formula, symmetry, case, method, remark, result
Ar at the Σ11 (332)[1-10] symmetric tilt grain boundary in bcc Mo, -, one solute atom per 0.93 nm², r2SCAN, this method missed its lab check, "lowest segregation energy, referenced to a substitutional site in bulk Mo (negative values favour segregation) -1.92 eV"
CH3CH(CH3)OH* → CH3C(CH3)OH* + H* on Rh(111) precovered with 3.0 CH2CHCH2/nm², -, in-plane cell area 1.01 nm², harmonic transition-state theory on RPBE//rev-vdW-DF2, "may be too fast, as any rise to the separated fragments isn't counted", "log10 of the probability of reaction per impinging gas molecule at 300 °C, provided the layer does not block it -22.5"
N on O's site with added H near the interface of amorphous Al2O3 on ZnO(11-20), -, 2.3 Å into the ZnO from interface 1, HSE06, one site in one model; not checked against measurements, "ΔE_rxn for passivation at E_F = (E_C + E_V)/2 of ZnO (molecular H2 reservoir, negative = exothermic) -1.53 eV"
amorphous InGaZnO4 with 6.9 OH per nm², -, "surface Ga atom (bonded to 5 O; 4.8 Å below the adsorbate-free surface's top heavy atom) beside the adsorbed product of the step O-H* + O-Ta(NMe2)4* → (O)2Ta(NMe2)3* + HNMe2 (earlier: Ta(NMe2)5 binds at O-H and loses NMe2 as HNMe2), coverage 0.86 per nm²", r2SCAN on r2SCAN+rVV10 geometries, "one small patch, and a learned potential made the glass; the surface is metastable, as it has a lower form; the product may have lower forms", "Bader effective charge of gallium in the ground state 1.87 e; net Bader charge of the core-ionized gallium atom, core-hole charge included 2.24 e"
amorphous SiO2 with 1.4 free OH per nm², -, "etch step (*O)SiF3 + HCl(g) → *OH + SiClF3(g) (HCl breaking the last Si-O back bond; once the site has reacted with 2 HF), at the Si that starts bonded to F at 1.56, F at 1.57, F at 1.58 and O at 1.59 Å, whose 1.59 Å bond breaks, 1.45 nm² cell", HSE06-D3(BJ)//r2SCAN+rVV10, "one patch of a glass that a learned potential made; one site of one small amorphous model; the surface is metastable, as it has a lower form", "slab LUMO energy vs. vacuum after reaction, with any gas-phase product removed -1.78 eV"
In-Ga-O in the amorphous phase (In:Ga at. ratio 2:1), -, "Ga atom (bonded to 5 O; 3.23 Å from the defect) at interstitial H (charge -1; as a hydroxyl; nearest metals In at 2.4 Å, Ga at 2.4 Å, In at 2.6 Å, In at 2.6 Å and In at 3.1 Å)", HSE06 on r2SCAN geometries, "such values missed their lab check; a learned potential made the glass; metals trap two of the electrons, and in HSE06 such forms are almost never as stable as charge +1; includes a lasting rearrangement of the glass", ⁷¹Ga QCC (C_Q) 7.0 MHz
ZnTe, F-43m, "in tension along [111], other stresses relaxed", r2SCAN, -, strain energy at 1% tensile strain 0.8 meV per atom; strain energy at 2.5% tensile strain 4.7 meV per atom; strain energy at 5% tensile strain 18.0 meV per atom; strain energy at 7.5% tensile strain 39.0 meV per atom; strain energy at 10% tensile strain 66.4 meV per atom; strain energy at 12.5% tensile strain 98.2 meV per atom
AuAl2, Fm-3m, "free-standing 1.06 nm thick (110) film, 5 atomic layers, 300 K, current along [001]", r2SCAN, not checked against measurements, ballistic conductance per unit width 8.79 G₀/nm; ballistic Landauer conductance per cross-sectional area G/A 0.642 ×10¹⁵ S/m²; bulk-normalized ballistic conductance per area 0.875; (σ/τ)/(σ/τ)_bulk at equal constant τ 0.614
Hf_Si defect near the polar-face SiO2/4H-SiC interface, -, "2.5 Å into the amorphous SiO2 from interface 2, the C face, (000-1), of 4H-SiC against SiO2, at a site bonded to 1 C + 3 O", TASK, one site in one model; includes a wider rearrangement of the stack; its rebonding leaves an atom further out short of a bond; the same calculation in HSE06 missed its lab check, "ε(+1/-1) − E_VBM, 4H-SiC 0.97 eV; ε(-1/-2) − E_VBM, 4H-SiC 2.28 eV"
In-Zn-O in the amorphous phase (In:Zn at. ratio 2:1), -, "O atom (bonded to 4 In; 2.79 Å from the defect) at an O vacancy holding one H (charge -1; as H on metal; the missing O was bonded to 3 In; nearest metals In at 1.8 Å, In at 2.1 Å, In at 2.7 Å, In at 3.5 Å and In at 3.6 Å)", r2SCAN, "such values missed their lab check; a learned potential made the glass; it may ionize in a larger cell; metals trap two of the electrons, and in HSE06 such forms are almost never as stable as charge +1", nuclear quadrupole coupling constant C_Q of ¹⁷O -1.19 MHz; electric-field-gradient (EFG) asymmetry η 0.72
a Ga dangling bond (backed by three N) near the interface of SiO2 on the polar faces of Al0.25Ga0.75N, -, "0.6 Å into the Al0.25Ga0.75N from interface 1, the metal face, (0001), of Al0.25Ga0.75N against SiO2, total charge 0, reaction: among the atoms of Ga• + HF, a step that breaks F-H and forms Al-F and O-H", LC-ωPBE, "one path at one site in one model; a more direct path may be much lower; an end point may not be fully relaxed; more than one step, with one saddle converged; the path dips below its end; no saddle lies above both ends; not checked against measurements", "back-reaction barrier, E_b,rev 1.15 eV"
added carbon atom in amorphous TaC, -, "single cell, most stable site, neighbours Ta 2.13, 2.15, 2.19, 2.20, 2.36 Å, no ZPE", r2SCAN, "not checked against measurements; the glass itself settled at a site, which makes this unsure; a cell of the glass isn't fully settled; a most stable site has a host atom moved to another place, and a lower one may have been missed; a learned potential made the glass", "solution energy per solute atom at the energetically preferred site, with respect to diamond -1.05 eV"
SiH2I2* → SiH2I* + I* step on Mo3Si(110) with Si termination and 5.9 I per nm² preadsorbed, -, in-plane cell area 1.35 nm², optB88-vdW//rev-vdW-DF2, not checked against measurements, "reaction energy E_rxn, non-interacting separate adsorbates 1.37 eV"
Ga-Zn-O in the amorphous phase (Ga:Zn at. ratio 1:1), -, "O atom (neighbours Ga at 1.88 Å (which has 4 O), Ga at 1.88 Å (4 O), Ga at 1.97 Å (5 O)), defect-free, melt-quenched sample 5, broadened by 1 eV, energy scale aligned to the experimental peak of ZnO", LAK with a full core hole on r2SCAN geometries, such values missed their lab check; a learned potential made the glass, O K-edge absorption onset at a cross section of 0.25 Mb 532.91 eV; centre of gravity of the oxygen K-edge X-ray absorption spectrum over 528–548 eV 538.50 eV; O K-edge XAS peak position (only peak) 535.2 eV
hydroxylated (-111) surface of monoclinic ZrO2 with 4.5 bridging OH groups per nm², -, "surface Zr atom (bonded to 7 O, and to F of the adsorbate; 1.7 Å below the adsorbate-free surface's top heavy atom) beside intact adsorbed BF3, surface concentration Γ = 0.75 nm⁻²", PBEsol ΔSCF on r2SCAN+rVV10 geometries, "its lab check passed, but had no case like this; a bond of the surface opens; less sure for a transition metal in a compound", XPS chemical shift of Zr 3d5/2 from the substrate component 0.31 eV
interstitial hydrogen near the interface of a HfO2/SiO2 stack on Si0.5Ge0.5(001) strained to the Si lattice, -, "1.3 Å into the amorphous SiO2 from interface 1, the upper (001) face of Si0.5Ge0.5, bound to 1 silicon atoms in charge +1 and 1 in charge -1", TASK, one site in one model; shallow levels aren't counted, stable charge state q for E_F anywhere in the Si0.5Ge0.5 band gap -1 e
HfO2, Pca21, "C on O's site next to La on Hf's site, charge 0, spin 1/2, on the O site with 4 Hf at a mean 2.18 Å, about C1 symmetry, nucleus: C with 1 O at 1.41 Å, 3 Hf at 2.14 to 2.57 Å and 1 La at 2.58 Å, part of the defect and with the most spin", r2SCAN on HSE06 geometries, the electron may be partly the host's own; in a test radical the isotropic part was over 25% off the all-electron value, A_iso(¹³C) 91.3 MHz; axial component b of the carbon-13 hyperfine tensor (A∥ = a + 2b) 58.5 MHz
beta-Ga2O3, "C2/m, #12", "complex formed by a hafnium atom occupying a gallium lattice site and a lithium atom occupying a gallium lattice site, charge 0, spin 1/2, on the Ga site with 6 O at a mean 2.00 Å and the Ga site with 6 O at a mean 2.00 Å, about C1 symmetry, nucleus: Ga with 4 O at 1.80 to 1.88 Å, 3.3 Å from the atom with the most spin", DD-PBE0 on HSE06 geometries, the isotropic part lacks core polarization, gallium-69 contact hyperfine constant -5.52 MHz; dipolar hyperfine coupling T(⁶⁹Ga) (A∥ = A_iso + 2T) 0.46 MHz
substitutional Ir at the Si site 1.6 Å below the Ni/Si-terminated NiSi(010) surface, -, b < a < c setting, BEEF-vdW on rescaled rev-vdW-DF2 geometries, "the same calculation in rev-vdW-DF2 missed its lab check on pure metals; a host atom moved far off its site; metastable, as a structure with a displaced host atom lies lower", "E_sub (Ir replacing Si, solid Ir and Si as references) 0.63 eV; seg. energy (ref. like site at depth 5.0 Å, negative favors this site) -1.53 eV"
"thermal ALD of ScSi on Sc/Si-terminated ScSi(010) (axes c < a < b) from Sc(Me-amd)3, then Si3H8", -, "doses: 10 Pa for 2 s then 100 Pa for 10 s, with 5 s purges, Me-amd: N,N'-dimethylacetamidinate", a mean-field microkinetic model on rev-vdW-DF2 (worse than guessing on published processes), "this model missed its lab check; the model has no silicide that is richer in Si; the model has no sink for the precursor's carbon, so any that stays limits growth; no growth of ScSi, with solid SiC favoured; that may be false, as this functional puts deposition too far uphill", net Sc deposition per ALD cycle at 400 °C 0.0064 atoms/nm²
clean (100) facet of MgO, -, "ordered monolayer of the alcohol C12H26O (R-OH → RO* + H*, R = dodecyl, H* on a surface anion)", r2SCAN+rVV10 on rev-vdW-DF2 geometries, "this kind of calculation missed its lab check; at one density or more, protons moved, so the layer isn't quite the equation's product", "packing density with the lowest energy per molecule among 3.25, 3.79 and 4.55 4.55 molecules/nm²"
Si, -, "complex formed by the vacancy and the lithium interstitial, minimum-energy configuration at every charge state", HSE06, the spin is unsure, "lowest principal elastic dipole moment at charge +1 and E_F = E_v (positive sign: defect expands the lattice) -4.2 eV; elastic dipole tensor, middle principal component, q = +1, E_F at VBM, positive if the defect expands the lattice 6.9 eV; maximum principal elastic dipole, charge +1, E_F − E_VBM = 0 (positive for expansion) 6.9 eV"
the reaction Ti(CH3)(NH3)Cp2* → Ti(CH3)Cp2* + NH3* on N/Ti-terminated TiN(100), -, -, r2SCAN+rVV10//rev-vdW-DF2, the same calculation in rev-vdW-DF2 missed its lab check, "E_TS − E_IS, with the adsorbed reactant as initial state 0.30 eV"
InGaZnO4 (R3m) with Ta on 11.1% of the Zn sites (1.4×10²¹ cm⁻³), -, "crystal with Ga and Zn in separate layers, periodic array of neutral dopants, at the undoped r2SCAN lattice, site symmetry m, no spin-orbit coupling", LAK on r2SCAN geometries, "not checked against measurements; another form is close in energy, and other methods may prefer it", mean energy of the second-lowest majority-spin Ta d level in the conduction band relative to the VBM 4.60 eV; E − E_V at the bottom of the second-lowest majority-spin Ta d conduction-band level 4.24 eV; upper edge of the second-lowest majority-spin tantalum d level in the conduction band above the valence-band maximum 4.95 eV; filling of the second-lowest majority-spin Ta d level in the conduction band 0.0 %; fraction on the tantalum atom of the second-lowest majority-spin Ta d level in the conduction band 54 %
ScAl, Pm-3m, "Hf on Sc's site, rich limits set by the pure elements or spontaneous vacancies, ignoring other compounds", RPBE on r2SCAN geometries, not checked against measurements, "solution energy of Hf under Sc-rich conditions, relative to bulk Hf 0.47 eV; solution energy of Hf under Al-rich conditions, relative to bulk Hf -0.40 eV"
alpha-Al2O3, -, "cadmium atom occupying an aluminum lattice site, charge +1, spin 1, about C3 symmetry, nucleus: Cd with 6 O at 2.04 to 2.15 Å, part of the defect, 2.15 Å from the atom with the most spin", HSE06, the isotropic part lacks core polarization, cadmium-111 principal hyperfine constant smallest in magnitude 471 MHz; cadmium-111 principal hyperfine constant of middle magnitude 471 MHz; largest-magnitude eigenvalue of the ¹¹¹Cd hyperfine tensor A 484 MHz
the first transition state in the aqueous cleavage of the Si-N bond of Si(NHSiH3)2(NH2)-NH2 (a cluster model of silicon nitride) by HO2⁻ (keeping its O-O bond), -, "3 further explicit waters, etchant at 1 mol/L, associative path; at this point: Si-O forms", ωB97M-V/SMD//B3LYP-D4, -, Si-N Wiberg bond order (bond to the leaving group) 0.74; partial charge on the central Si from IAO population analysis 1.71 e; IAO partial charge of the leaving nitrogen atom -0.99 e; Wiberg bond order of the Si–O bond being formed 0.16
inward migration of oxygen at the Si/Ti-terminated (210) surface of TiSi, -, "axes b < c < a, the most weakly bound atom of an adsorbed layer of 5.1 O atoms/nm² (5 per cell), with the others left on the surface, from its most stable site up to 2.15 Å deep to that 2.15 to 4.3 Å deep", BEEF-vdW on rescaled rev-vdW-DF2 geometries, "not checked against measurements; not the effective barrier, as the route passes a lower minimum that would trap the atom", "saddle-point energy relative to the initial site, ZPE not included 1.37 eV"
"near-interfacial O-DB (backed by 2 Al, H added) in the amorphous Al2O3/1L-WSe2 stack", -, at a depth of 1.5 Å in amorphous Al2O3 from interface 1, HSE06+D3(BJ), one site in one model; a lower structure may be missing; not checked against measurements, "energy to remove the bound H as a free atom, with E_F at the VBM of monolayer WSe2 4.99 eV; binding energy (positive if bound) relative to a free H atom, Fermi level at mid-gap of monolayer WSe2 4.12 eV; H binding energy vs. the free atom, positive when bound, E_F at the 1L-WSe2 CBM 3.24 eV"
cubic Sc2O3, Ia-3, "interstitial In, in the lowest form on its migration path", PBEsol, a rival form or path lies close; not checked against measurements, "ΔV_rel (q = +3, E_F = E_V) 15.2 Å^3; charge-state +3 relaxation volume, Fermi level pinned to the conduction band edge 18.1 Å^3"
zinc blende Ge0.5Si0.5, -, "iridium atom occupying a germanium lattice site, ordered model, charge q = 0, spin moment 1 μ_B", r2SCAN + T-matrix and Boltzmann transport, "this method missed its lab check; leaves out scattering by the defect's spin or reorientation; the real, disordered material conducts heat much less well", "threshold defect concentration (10% decrease in lattice thermal conductivity κ_lat, 300 K) 5.7e+17 cm^-3; threshold defect concentration (50% decrease in lattice thermal conductivity κ_lat, 300 K) 1.6e+19 cm^-3"
2H-phase MoS2 (P63/mmc) with 6.25% substitution of I for S (dopant density 2.3×10²¹ cm⁻³), -, "bulk layered structure, periodically repeated neutral impurities, r2SCAN+rVV10 lattice of the pure host, spin-orbit coupling not included", r2SCAN on r2SCAN+rVV10 geometries, the same calculation in HSE06 missed its lab check; its carriers are neither clearly free nor bound, "calculated bandgap shift upon doping, measured between the host-like band edges -0.220 eV"